{"compound": "wurtzite gallium nitride", "system": "N vacancy paired with Cd substituting for Ga (V_N–Cd_Ga), charge +1, spin 1/2, about Cs symmetry, nucleus: Ga with 4 N at 1.93 to 1.98 Å, 5.45 Å from the atom with the most spin, mean of 2 alike", "method": "r²SCAN on HSE06 geometries", "remark": "this charge is never the stable one; rough, as it's sensitive to the k-mesh; the isotropic part lacks core polarization; in a test radical the isotropic part was over 25% off the all-electron value", "isotropic ⁶⁹Ga hyperfine coupling a [MHz]": 19.6, "axial ⁶⁹Ga hyperfine coupling b (A∥ = a + 2b) [MHz]": 1.89}
{"compound": "β-phase Si3N4(0001) with surface group densities of 6.0 nm⁻² (NH2) and 6.0 nm⁻² (NH)", "system": "reaction N-SiCl3* + NH2 → N-SiCl2(NH2)* + Cl (ligand's substitution by a radical; following N-H* + SiCl4 → N-SiCl3* + HCl; the grafted Si is bonded to one NH of the surface), 1.50 nm² cell", "method": "RPBE//r²SCAN+rVV10", "remark": "not checked against measurements", "activation barrier (from the start of the path) [eV]": 0.56, "transition-state energy (relative to the separated reactants) [eV]": 0.50, "reverse barrier (from the adsorbed products) [eV]": 1.60, "overall barrier (largest rise from any state to a later one, desorption included) [eV]": 1.21}
{"compound": "amorphous SiO2 with 4.1 OH per nm²", "system": "etch step (*O)2Si(OH)2 + H2O(g) → (*O)Si(OH)3 + *OH (H2O breaking the Si-O back bond), at a site where one Si atom starts bonded to O at 1.60, O at 1.63, O at 1.64, O at 1.64 Å, 1.45 nm² cell", "method": "RPBE//r²SCAN+rVV10", "remark": "not checked against measurements; one patch of a glass that a learned potential made; one site of one small amorphous model; the surface is metastable, as it has a lower form", "reaction energy (from the separated reactants to the product) [eV]": 0.23, "reaction energy (from the separated reactants to the product, at the best site found) [eV]": -0.40}
{"compound": "monoclinic hafnium oxide", "space_group": "P21/c, #14", "system": "Sn substituting for Hf paired with C substituting for O (Sn_Hf–C_O), on the O site with 4 Hf neighbours at a mean 2.20 Å, net spin 1 μB at charge -1 and 0 μB at charge -2", "method": "HSE06 + one-dimensional multiphonon theory", "remark": "one charge is never the lowest (negative U); such values missed their lab check badly, and real capture can be far faster", "direct multiphonon capture cross-section at 300 K (electron capture at charge -1) [cm²]": 4.3e-24, "direct multiphonon capture cross-section at 450 K (electron capture at charge -1) [cm²]": 1.2e-22, "direct multiphonon capture coefficient at 300 K (electron capture at charge -1) [cm³/s]": 4e-17, "activation energy of the capture cross-section near 300 K (electron capture at charge -1) [eV]": 0.20}
{"compound": "reaction Al(N(CH3)2)2Br* → Al(N(CH3)2)Br* + N(CH3)2* on Al-terminated D023-ZrAl3(110)", "method": "harmonic transition-state theory on r²SCAN+rVV10//rev-vdW-DF2", "remark": "the same calculation in rev-vdW-DF2 missed its lab check on barriers", "log10 of the forward rate constant in s⁻¹ (200 °C)": 5.8, "log10 of the forward rate constant in s⁻¹ (300 °C)": 7.2, "log10 of the forward rate constant in s⁻¹ (400 °C)": 8.1, "log10 of the backward rate constant in s⁻¹ (300 °C, per site at unit coverages)": 3.4, "log10 of the reaction probability per collision from the gas (300 °C)": 0.0}
{"compound": "the reaction Ru(cod)(CO)3* → Ru(cyclo[CCH2CH2CHCHCH2CH2CH])(CO)3* + H* on Ru(0001) precovered with 7.5 NH per nm²", "system": "1.59 nm² cell, cod: 1,5-cyclooctadiene", "method": "harmonic transition-state theory on RPBE//rev-vdW-DF2", "remark": "the layer has a lower arrangement that the search missed; the barrier may be too high, as the path starts above the reactants' lowest state; the saddle has no imaginary mode on a rigid slab; may be too fast, as any rise to the separated fragments isn't counted", "log10 of the reaction probability per collision from the gas (300 °C, if the layer doesn't block it)": -20.0}
{"compound": "the aqueous cleavage of the Si-O bond of Si(NH2)2(OH)-OSiH3 (a cluster model of silicon oxynitride) by H3PO4 with H3O⁺", "system": "3 further explicit waters, etchant at 1 mol/L, its parts already together, associative path", "method": "ωB97M-V/SMD//B3LYP-D4", "remark": "this method missed its lab check", "Gibbs energy of the eighth transition state relative to the separated reactants (Si-O breaks, 25 °C) [kJ/mol]": -35.2, "Gibbs energy of the product complex relative to the separated reactants (25 °C) [kJ/mol]": -72.5}
{"compound": "gaseous ZnMe(NHMe)", "system": "name: methyl(methylamido)zinc", "method": "binary-encounter-Bethe (BEB) theory on G0W0 levels//ωB97X-D3(BJ)", "remark": "not checked against measurements", "total electron-impact ionization cross section at 70 eV [Å²]": 11.9, "total electron-impact ionization cross section at 100 eV [Å²]": 11.9, "total electron-impact ionization cross section at 200 eV [Å²]": 9.94, "total electron-impact ionization cross section at 500 eV [Å²]": 6.27, "total electron-impact ionization cross section at 1000 eV [Å²]": 3.96}
{"compound": "a-Al2SiO5", "system": "reaction Si-O + HCl → Si-Cl + H-O of one molecule with one Si-O bond, at one 1.61 Å bond picked as typical, with the attacked Si bonded to 4 O, and the leaving O to 2 Si at an angle of 144° to the bond", "method": "r²SCAN+rVV10", "remark": "not checked against measurements; a learned potential made the glass; other bonds change too; the search is unsure in glasses with a metal; includes a lasting rearrangement of the glass", "energy of the molecule beside the bond before it reacts (relative to the free gas and the empty glass) [eV]": -0.39}
{"compound": "SiO2 on strain-relaxed Si0.25Ge0.75(001)", "system": "Ge atom (bonded to 1 F at 1.75 Å, 1 Si at 2.45 Å and 2 Ge at 2.47 to 2.50 Å; bonded to the added F; 0.5 Å into the Si0.25Ge0.75 from the interface) at a Ge dangling bond (backed by two Ge and one Si) with added F (charge 0; 0.2 Å into the amorphous SiO2 from the interface) in a stack", "method": "PBEsol ΔSCF on HSE06 geometries", "remark": "atoms' shifts narrowly missed their lab check; one small model of the interface; the alloy is an ordered stand-in", "core-level Ge 2p binding-energy shift (relative to the same atom without the defect) [eV]": 0.56, "initial-state part of the Ge 2p shift (relative to the same atom without the defect) [eV]": 0.38, "final-state (screening) part of the Ge 2p shift (relative to the same atom without the defect) [eV]": 0.18}
{"compound": "interstitial Sb in PSG, P/Si = 0.125", "system": "charge +1, Fermi level at mid-gap, mean over cells' lowest sites", "method": "DFT-r2SCAN", "remark": "not checked against measurements; the glass is a bond-switching model", "solution energy (against bulk Sb) [eV]": 2.65, "solution energy (against a free Sb atom) [eV]": 0.11}
{"compound": "•O≡Hf3 center near the interface of a-HfO2 with single-layer WS2", "system": "1.8 Å into the amorphous HfO2 from interface 1, total charge 0, reaction: O-H + H′2 → O-H′ + HH′", "method": "RPBE + transition-state theory with a kT/h prefactor", "remark": "one path at one site in one model; an end point may not be fully relaxed; more than one step, with one saddle converged; not checked against measurements", "log10 of the zero-point-corrected forward rate per second (at 125 °C)": -0.3, "log10 of the zero-point-corrected forward rate per second (at 400 °C)": 5.3}
{"compound": "a-In–Ga–Zn–O with cation ratio In:Ga:Zn = 1:1:2", "system": "Ga atom (bonded to 4 O; 2.93 Å from the defect) at an O vacancy holding one H (charge +1; as H on metal; the missing O was bonded to 2 Ga and 1 Zn; nearest metals Ga at 1.8 Å, Zn at 2.2 Å, Ga at 2.9 Å, Zn at 3.1 Å and Zn at 3.2 Å)", "method": "HSE06 on r²SCAN geometries", "remark": "such values missed their lab check; a learned potential made the glass; includes a lasting rearrangement of the glass", "quadrupole coupling C_Q of ⁷¹Ga [MHz]": 23.4}
{"compound": "a-In–Ga–Zn–O with cation ratio In:Ga:Zn = 3:1:1", "system": "In atom (bonded to 6 O; 3.49 Å from the defect) at an O vacancy holding one H (charge +1; as H on metal; the missing O was bonded to 1 In and 2 Ga; nearest metals Ga at 1.9 Å, Ga at 2.2 Å, In at 2.8 Å, In at 3.4 Å and In at 3.5 Å)", "method": "HSE06 on r²SCAN geometries", "remark": "such values missed their lab check, which had only other elements; a learned potential made the glass", "quadrupole coupling C_Q of ¹¹⁵In [MHz]": 170}
{"compound": "cobalt disilicide", "space_group": "Fm-3m, #225", "system": "O in an interstitial position (O_i), another low site, O next to 2 Si and 2 Co, 1.33 Å from the nearest ideal Si site", "method": "RPBE on rescaled r²SCAN geometries", "remark": "not checked against measurements", "relative energy (above r2SCAN's most stable site, which has O next to 2 Si, host Co displaced off the lattice sites; without zero-point energy) [eV]": 0.04}
{"compound": "the gas-phase protolysis WF6 + HBr → WBrF5 + HF", "method": "transition-state theory with Eckart tunneling on PBE0-D3(BJ)//ωB97X-D3(BJ)", "remark": "the same calculation in ωB97M-V missed its lab check on rates; part of the path wasn't followed, so the barrier may be higher", "log10 of the rate constant in cm³ molecule⁻¹ s⁻¹ (100 °C, high-pressure limit)": -27.4, "log10 of the rate constant in cm³ molecule⁻¹ s⁻¹ (200 °C, high-pressure limit)": -24.3, "log10 of the rate constant in cm³ molecule⁻¹ s⁻¹ (300 °C, high-pressure limit)": -22.2, "log10 of the rate constant in cm³ molecule⁻¹ s⁻¹ (400 °C, high-pressure limit)": -20.8}